DFT results

With one-shot HSE06 on r²SCAN+rVV10 orbitals and geometries, we obtain for a slab model of the monoclinic ZrO$_{2}$ (001) surface (P21/c, free-standing, 6 cation layers) (adsorbate: O as peroxide, atoms added per face per cell: 1, cell area: 27 Å²) (remark: not checked against measurements) a surface energy (mean of both faces, relative to the crystal and free O2 at 0 K) of 1.63 J/m2, an energy relative to the bulk monoclinic (P21/c) phase and free O2 at 0 K of 455.7 meV per cation, an energy change from the bare film (per O added as a peroxide, taking up O2, negative if favorable) of 0.261 eV and a change in ionisation energy from the bare film (from the bulk band edge, mean of both faces) of -0.06 eV.
Calculations on vacancy-mediated Ni diffusion in CoSi$_{2}$ (cobalt disilicide) [Fm$\bar{3}$m, cubic] (replacing cobalt, with a cobalt-site vacancy as its partner) with r2SCAN (remark: this method missed its lab check; an upper bound) yield an activation energy of diffusion at a fixed vacancy concentration of 2.67 eV.
Calculations on an isolated F⁰–W⁰ atom pair (lowest-lying state found, unrestricted orbitals) with scalar-relativistic LDA (remark: unlike r2SCAN's) yield a net number of unpaired spins (1.6 Å apart) of 3.
With r²SCAN+rVV10, we obtain for the etch step (*N)2(*NH)Si(OH) + HF(g) + H2O(g) → (*N)2(*NH)SiF + H2O(g) + H2O(g) (HF replacing OH, with H2O as the proton's relay) on NH$_{2}$/NH-terminated β-Si$_{3}$N$_{4}$(0001) (6.0 NH$_{2}$/nm², 6.0 NH/nm²) (lateral cell size: 1.50 nm²) (remark: this method missed its lab check on barriers; a higher saddle may lie on the way) an activation barrier (from the adsorbed state) of 1.61 eV, a transition-state energy (relative to the separated reactants) of 0.24 eV and a reverse barrier (from the adsorbed products) of 1.61 eV.
With r2SCAN, we obtain for a Ga atom (bonded to 4 O; 3.50 Å from the defect) at interstitial H (charge -1; as a hydroxyl; nearest metals Zn at 2.3 Å, Zn at 2.5 Å, Ga at 2.6 Å, Zn at 2.6 Å and Ga at 2.7 Å) in InGaZnO$_{4}$ in the amorphous phase (remark: not checked against measurements; a learned potential made the glass; metals trap two of the electrons, and in HSE06 such forms are almost never as stable as charge +1; without the cell's charged background, about 0.2 eV higher per unit of positive charge; with the core hole its sign may differ) an initial-state Ga 1s binding-energy shift (relative to its element's mean in the defect-free film) of -0.24 eV and an initial-state Ga 1s binding-energy shift (relative to the same atom without the defect) of -0.28 eV.
With ωB97M-V with measured sublimation enthalpies and rev-vdW-DF2's formation energy of the solid, we obtain for the reaction Ru(C6H6)(chd)(g) + 6 AlH3(N(CH3)3)(g) → RuAl6(s) + 2 C6H6(g) + 6 N(CH3)3(g) + 10 H2(g) (chd: 1,3-cyclohexadiene) (remark: this method missed its lab check) a reaction enthalpy at 298 K of -2.57 eV.
With r²SCAN-D4//ωB97X-D3(BJ), we obtain for gaseous c-C4F6 (name: hexafluorocyclobutene) (remark: not checked against measurements) an anion vertical detachment energy of 2.19 eV.
With transition-state theory on PBEsol with r²SCAN+rVV10's prefactor, we obtain for a single Ir adatom at an In-substituted B-type step of Ir(111), with every second edge atom replaced by In (remark: the same calculation in r2SCAN+rVV10 missed its lab check on barriers; the adatom is metastable, as it's lower once it enters or rearranges the surface; the added element's arrangement is assumed) a rate per path of hopping along the step's foot (25 °C) of 0.036 s⁻¹, a rate per path of hopping along the step's foot (100 °C) of 21 s⁻¹, a rate per path of hopping along the step's foot (250 °C) of 31000 s⁻¹ and a rate per path of hopping along the step's foot (400 °C) of 1.7e+06 s⁻¹.
With PBEsol, we obtain for Yb-doped polar orthorhombic HfO$_{2}$ (Pca2₁) with Yb on 6.25% of cation sites and charge-compensating vacancies on 1.56% of O sites (cell and ions relaxed to zero stress, single Hf$_{30}$Yb$_{2}$O$_{63}$ SQS cell) (remark: not checked against measurements) a Hill bulk modulus of 215 GPa and a Hill shear modulus of 105 GPa.
With HSE06, we obtain for He interstitial migration in β-gallia [C2/m, monoclinic] (path: the lowest for long-range travel along one line, charge 0) (remark: not checked against measurements) a migration barrier of 0.57 eV, a migration volume (positive if pressure raises the barrier) of 2.1 Å³, a slope of the migration barrier with tensile biaxial strain in the (001) plane of -41 meV/% and a slope of the migration barrier with tensile strain under uniaxial stress along [100] of -18 meV/%.
Calculations on an O atom (bonded to 2 In and 1 Ga; 2.83 Å from the defect) at an O vacancy (charge +2; the missing O was bonded to 1 Ga and 2 Zn; nearest metals Zn at 2.4 Å, Zn at 2.5 Å, Ga at 2.7 Å, In at 2.9 Å and Ga at 3.4 Å) in amorphous In-Ga-Zn oxide (In:Ga:Zn = 5:1:3) with LAK on r²SCAN geometries (remark: such values missed their lab check; a learned potential made the glass) yield a quadrupole coupling C_Q of ¹⁷O of 5.06 MHz.
Calculations on the second intermediate in the aqueous cleavage of the Si-O bond of SiF3-OSi(CH3)3 (a cluster model of a silylated oxide or low-k film) by HF2⁻ (3 further explicit waters, etchant at 1 mol/L, associative path; at this point: adduct) with B3LYP-D4/C-PCM yield a Si-O distance (bond to the leaving group) of 1.881 Å.
With r2SCAN, we obtain for V_O–2H complex near the interface of a-SiO$_{2}$ on a-InGaZnO$_{4}$ (depth in a-SiO$_{2}$ = 5.6 Å, relative to interface 1) (remark: one site in one model; the passivant doesn't stay bonded at the defect; includes a wider rearrangement of the stack; an unsure charge correction; not checked against measurements) a binding energy (positive if bound) relative to 2 separate atoms of interstitial H 4.1 Å into the amorphous SiO2 (Fermi level at the VBM of amorphous InGaZnO4) of 1.44 eV and a binding energy (positive if bound) relative to 2 separate atoms of interstitial H 4.1 Å into the amorphous SiO2 (Fermi level at the CBM of amorphous InGaZnO4) of 1.44 eV.
Calculations on butanal adsorbed on bare β-Mo2N(001) (coverage 0.69 per nm², intact) with r²SCAN+rVV10 (remark: the surface is metastable, as it has a lower form) yield a deformation energy of the surface of 0.38 eV, a deformation energy of the adsorbate of 2.10 eV, an interaction energy of the deformed adsorbate and surface of -4.89 eV and a nonlocal dispersion term of the adsorption energy of -0.52 eV.
With PBE0-D3(BJ), we obtain for the gas-phase reaction ZnH(OMe) → ZnH2 + HCHO (remark: not checked against measurements) a reaction enthalpy at 298 K of 134.0 kJ/mol and a reaction entropy at 298 K and 1 bar of 123 J/(mol K).
With r²SCAN on HSE06 geometries, we obtain for Sb on the Al site (Sb$_{Al}$) in corundum (aluminium oxide) (charge -3, spin 1/2, about C1 symmetry, nucleus: Al with 6 O at 1.86 to 2.06 Å, 2.75 Å from the atom with the most spin) (remark: this charge is never the stable one) a quadrupole coupling eQVzz/h of ²⁷Al of 4.20 MHz and a net spin on the atom (in its Voronoi cell) of 0.095 electrons.
With RPBE//rev-vdW-DF2, we obtain for atomic H adsorbed on Ru(0001) precovered with 2.0 CH2CHCHCH2 per nm² (1.02 nm² cell) (remark: the same calculation in rev-vdW-DF2 missed its lab check on clean surfaces) a formation energy (against H2(g)) of -0.43 eV and a change in adsorption energy from the clean surface (positive if weaker) of 0.05 eV.
With r2SCAN, we obtain for an O vacancy near the interface of the (001) face of monoclinic HfO$_{2}$ on amorphous SiO$_{2}$ (d = 0.7 Å from interface 1 into m-HfO$_{2}$) (remark: one site in one model; shallow levels aren't counted) a stable charge with the Fermi level at the VBM of monoclinic HfO2 of 2 e and a stable charge with the Fermi level at the CBM of monoclinic HfO2 of 0.00 e.
With r²SCAN+rVV10, we obtain for 4H-SiC(0001), with one H on each top Si atom, after replacing 1.0 H per nm² by F (0.98 nm² cell) (remark: on the hexagonally stacked one of this polytype's two terraces; this method missed its lab check on level shifts) a shift of the vacuum level from the unmodified surface (against the potential deep in the slab) of 0.19 eV.
Calculations on the reaction La* + 3 F* + 2 N2H4(g) → La vacancy + LaF3(N2H4)2(g) at a top La atom (originally bonded to 9 F) on LaF$_{3}$(0001) (in-plane supercell area: 1.33 nm2) with HSE06-D3(BJ)//r²SCAN+rVV10 (remark: not checked against measurements) yield an overall reaction energy per atom removed of 3.87 eV.
With harmonic transition-state theory on optB88-vdW//rev-vdW-DF2, we obtain for the surface reaction MoO$_{2}$(C$_{2}$H$_{4}$)Cl_ads → MoO$_{2}$Cl_ads + C$_{2}$H$_{4}$_ads over Mo(110) (remark: the same calculation in rev-vdW-DF2 missed its lab check on barriers) a log10 of the forward rate constant in s⁻¹ (200 °C) of 5.4, a log10 of the forward rate constant in s⁻¹ (300 °C) of 6.8, a log10 of the forward rate constant in s⁻¹ (400 °C) of 7.9 and a log10 of the backward rate constant in s⁻¹ (300 °C, per site at unit coverages) of 4.3.
Calculations on SiH$_{2}$CH$_{3}$ on Si-terminated tetragonal MoSi$_{2}$(112) with optB88-vdW//rev-vdW-DF2 (remark: the same calculation in rev-vdW-DF2 missed its lab check) yield a formation energy (against CH4(g), SiH4(g) and H2(g)) of -0.66 eV.
Calculations on brookite TiO2 with 4 Ce for Ti in 8 formula units (one quasi-random cell, stress-free, space group P1) with r²SCAN+rVV10 (remark: not checked against measurements; the brookite cell is partly reconstructed; the brookite cell's phonons weren't tested) yield a shortest lattice constant of 5.386 Å, a middle lattice constant of 5.653 Å, a longest lattice constant of 10.275 Å, a volume per formula unit of 38.98 Å³ and a largest displacement from an ideal site of 0.98 Å.
With scalar-relativistic MP2, we obtain for an isolated Br⁰–Mo⁰ atom pair (lowest state found, E(AB) − E(A) − E(B)) (remark: not checked against measurements) an interaction energy (1.6 Å apart) of 11.59 eV, an interaction energy (1.8 Å apart) of 2.537 eV, an interaction energy (2 Å apart) of -1.473 eV and an interaction energy (2.2 Å apart) of -3.021 eV.
With HSE06 (relaxed in HSE06), we obtain for O_i defect in amorphous In-Ga-Zn oxide, cation ratio In:Ga:Zn = 1:3:2 (at a site where it rests at charge 0 as a peroxide ion, with O bonded to Ga at 1.88 Å, Zn at 2.08 Å, and O bonded to Ga at 1.84 Å) (remark: a learned potential made the glass; not checked against measurements, and a related check on crystals missed; one site in one model) a transition level below conduction band (0/-1) of 1.11 eV, a transition level below conduction band (-1/-2) of 1.55 eV, a transition level above valence band (0/-2) of 1.55 eV, a transition level above valence band (0/-1) of 1.77 eV and a transition level above valence band (-1/-2) of 1.33 eV.
Calculations on the reaction Hf(NMe2)4 → Hf(NMe2)3* + NMe2* (Hf(NMe2)4 = tetrakis(dimethylamido)hafnium) on clean, unfunctionalized surface of amorphous HfO$_{2}$ (1.19 nm² periodic slab model) with r²SCAN+rVV10 (remark: this method missed its lab check on barriers; one patch of a glass that a learned potential made; other bonds change too; the adsorbed molecule has a nearly broken bond) yield an activation barrier (from the adsorbed state) of 0.42 eV.
Calculations on an ordered alloy with Sc on 1 of 4 Al sites in AlN [P63mc] (wurtzite structure, neutral Al3ScN4 cell of symmetry P3m1, Sc fills whole (0001) planes, in shear on (10-10) along [-12-10], other stresses relaxed) with r2SCAN yield a true shear stress (at 1.4% shear strain) of 1.50 GPa, a true shear stress (at 3.5% shear strain) of 3.73 GPa, a true shear stress (at 7% shear strain) of 7.16 GPa, a true shear stress (at 10.5% shear strain) of 10.1 GPa, a true shear stress (at 14% shear strain) of 12.2 GPa and a true shear stress (at 17.5% shear strain) of 13.6 GPa.
With r²SCAN+rVV10, we obtain for the ligand transfer F* + Hacac → acac* + HF, which hands acac to a top Al atom (originally bonded to 6 F) on α-AlF$_{3}$(01$\bar{1}$2) at the hexacoordinated surface site (in-plane supercell area: 1.92 nm2) (remark: the product has a lower form) a length of the new O-Al bond in the product of 1.76 Å.
With ωB97M-V//r²SCAN+rVV10, we obtain for trisilylamine adsorbed on bare InP(110) (coverage 0.68 per nm², intact) (remark: the same calculation in r2SCAN+rVV10 missed its lab check) an adsorption energy (negative if bound) of -0.87 eV.
Calculations on an O atom (bonded to 4 In; 3.58 Å from the defect) at an O vacancy (charge +2; the missing O was bonded to 1 In and 2 Ga; nearest metals In at 2.1 Å, Ga at 2.6 Å, Ga at 2.7 Å, Zn at 3.2 Å and In at 3.3 Å) in amorphous phase of In-Ga-Zn-O with 2:1:1 cation stoichiometry with r2SCAN (remark: not checked against measurements; a learned potential made the glass; without the cell's charged background, about 0.2 eV higher per unit of positive charge; with the core hole its sign may differ) yield an initial-state O 1s binding-energy shift (relative to its element's mean in the defect-free film) of 0.08 eV and an initial-state O 1s binding-energy shift (relative to the same atom without the defect) of 0.00 eV.
With r²SCAN+rVV10, we obtain for polar orthorhombic (Pca21) Hf0.5Zr0.5O2 with Mg on 3.12% of the cation sites and compensating vacancies on 1.56% of the O sites (clamped to the polar phase's (111) plane at 0% biaxial strain, in its own lowest orientation, one quasi-random Zr16Hf15MgO63 cell) an effective coordination number of O of 3.4 and a mean bond length of O of 2.135 Å.
Calculations on Al(CH3)BrCl adsorbed on Al-terminated Al3Ti(110) with r²SCAN+rVV10//rev-vdW-DF2 (remark: the same calculation in rev-vdW-DF2 missed its lab check on binding energies) yield a harmonic free energy of adsorption at 10 Pa (200 °C) of -0.58 eV, a harmonic free energy of adsorption at 10 Pa (300 °C) of -0.32 eV and a harmonic free energy of adsorption at 10 Pa (400 °C) of -0.05 eV.